First-principles data

## Ti5Si3 in P63/mcm, Mo migration by the interstitial mechanism
PBEsol on r²SCAN geometries results
remark: not checked against measurements; a lower, disordered structure isn't counted
true interstitial energy above the ground-state configuration on a host lattice site: 0.15 eV

## Mo2N in I41/amd, W migration by the interstitial mechanism
RPBE on r²SCAN geometries results
remark: not checked against measurements; the host's order may not be its lowest; the perfect host can distort, which makes this less sure; the ideal crystal is unstable in this method; a lower, rearranged form of the interstitial may be missing
true interstitial energy above the ground-state configuration on a host lattice site: 0.29 eV